First-principles data

Compound & Space group & Case & Theory & Remark & Result \\
\hline
Mg2CdZnCu2O6 & Cm & - & MACE-MPA-0 (machine-learned potential) & - & bulk modulus B0 110 GPa \\
Al3AsSb2 & No. 8 & neutral missing Sb atom (VSb), 30-atom cell, from the pure elements & DFT-PBEsol & - & ΔEf 3.21 eV \\
Cd4STeSe2 & No. 6 & - & PBEsol+D3 & - & computed VBM–CBM gap 0.38 eV \\
Ge3SiO8 & No. 65 & Bi-for-Ge substitution (BiGe) (site 2 of 2), 1 in 6 & DFT-PBEsol & - & a-axis lattice constant 6.385 angstrom; cell parameter along the b axis 6.266 angstrom; c lattice constant 5.855 angstrom; ⟨dNN⟩ (dopant site, 6-fold coordination) 2.129 angstrom; change in average atomic volume 7.429 % \\
LaSbTe & P4/nmm & (100) surface, 8.7 Å film & DFT-PBEsol & - & E_surf 0.81 J m⁻² \\
LiMg5 & P-62m & - & DFT-r2SCAN & doubtful: it includes the strain energy of another functional's geometry & enthalpy of formation -0.02 eV atom⁻¹ \\
Hf2ZrS2Se4 & Cm & Br substituting for S, 1 in 6 & rVV10 & doubtful & substitution energy 0.14 eV \\
ScBaO2I(100) surface & No. 63 & 6.0 Å film & revPBE & doubtful: it includes the strain energy of another functional's geometry & E_surf 0.77 J m⁻² \\